Calculations on Ti3Ru3Ge2Si [P-62m, No. 189] with r2SCAN yield a bulk modulus of 204 GPa.
With r2SCAN, we obtain for LaGd2Au2 [Pbam, No. 55] a bulk modulus of 63 GPa.
Calculations on UCo2B2 [I4/mmm, No. 139] (non-spin-polarized) with r2SCAN yield a bulk modulus of 202 GPa.
Calculations on TiNi [P31m, No. 157] with r2SCAN yield a bulk modulus of 162 GPa. Measurements on TiNi (phase not stated) find a bulk modulus of 140 GPa.
Calculations on TiMnP [P-62m] with PBE yield a bulk modulus of 198 GPa.
With r2SCAN, we obtain for W3Re4B3 [P6_3mc, No. 186] a bulk modulus of 365 GPa.
Calculations on Ca3WO6 [P21/c] with r2SCAN yield a bulk modulus of 132 GPa.
Calculations on AuO2 [P2/m, No. 10] with r2SCAN yield a bulk modulus of 73 GPa.
With r2SCAN+rVV10, we obtain for CsGa27Ge25Te26 [P3, No. 143] a bulk modulus of 15 GPa.
With r2SCAN, we obtain for double perovskite LiBa2ReO6 a bulk modulus of 94 GPa.
With r2SCAN+rVV10, we obtain for K2PtF6 [P-3m1] a bulk modulus of 39 GPa.
Calculations on Be4AlC2N [P-3m1] with r2SCAN yield a bulk modulus of 191 GPa.